{"formula": "gaseous LiMe", "case": "name: methyllithium", "xc": "B2GP-PLYP-D3(BJ)//ωB97X-D3(BJ)", "remark": "not checked against measurements; more diffuse functions might bind the anion more", "adiabatic electron affinity [eV]": 0.32, "anion vertical detachment energy [eV]": 0.30}
{"formula": "gaseous Mo(NtBu)2H", "case": "name: bis(tert-butylimido)hydridomolybdenum", "xc": "r2SCAN-D4//ωB97X-D3(BJ)", "remark": "not checked against measurements; a ground state's spin is unsure", "adiabatic electron affinity [eV]": 1.22, "anion vertical detachment energy [eV]": 1.73}